Task: estimate the SCAN+rVV10 result for the (0001) surface of Ag3In (space group P63/mmc) (9.5 Å film).
Answer: work function φ 4.56 eV

Task: estimate the DFT-LDA result for the YNbIr2Sb2 (110) surface (space group Pmn2_1) (8.0 Å thick) (remark: doubtful: it includes the strain energy of another functional's geometry).
Answer: E_surf 2.01 J m-2

Q: What does HSE06 hybrid DFT give for the RhNi3 (001) surface (space group Pmmn) (8.8 Å thick) (remark: doubtful: it includes the strain energy of another functional's geometry)?
A: The E_surf is 1.59 J m-2.

Q: What does DFT (PBEsol) give for the (110) surface of CdSbSe2I (space group C2/m) (7.9 Å film)?
A: The E_surf is 0.22 J m-2.

Q: What does HSE06 hybrid DFT give for a neutral vacant O site (Va(O)) (site 4 of 5) in SrBiVO5 (space group P-1) (32-site supercell)?
A: The calculated max. energy gap near E_F is 3.027 eV and the calculated gap between the highest occupied and lowest unoccupied levels is 3.027 eV.

Q: What does HSE06 hybrid DFT give for Ca4AlSn3 (space group C2/c)?
A: The density of states within about 0.4 eV of the Fermi energy is 0.187 states/eV per atom.

Q: What does r²SCAN+rVV10 give for Sb substituting for Mn in MnNi3S4 (space group P-43m) (1 in 4)?
A: The density of states within about 0.4 eV of the Fermi energy is 0.694 states/eV per atom.

Task: estimate the SOGGA result for the (0001) surface of Ce3Rh2 (space group R-3) (10.6 Å film).
Answer: calculated energy band gap 0.00 eV

Task: estimate the r2SCAN meta-GGA result for Rb5CoTeO2 (space group P4/mmm).
Answer: a-axis lattice constant 5.682 Å and c lattice constant 9.175 Å

Task: estimate the r2SCAN meta-GGA result for a substitutional W impurity at the Nb site (WNb) in L12 NbIr3 (1 out of 8).
Answer: density of states within about 0.4 eV of the Fermi energy 0.364 states/eV per atom

Task: estimate the DFT (PBEsol) result for a neutral vacant At site (VAt) (next to 1 Mg and 2 Sn) in a sheet of MgSnAt4 (36-site supercell).
Answer: cell spin magnetic moment 1 μB and highest spin moment of any atom 0.213 μB

Task: estimate the HSEsol result for a substitutional La impurity at the Y site (LaY) in Y2Pt3Cu (space group P6_3/mmc) (1 out of 12).
Answer: density of states within about 0.4 eV of the Fermi energy 0.313 states/eV per atom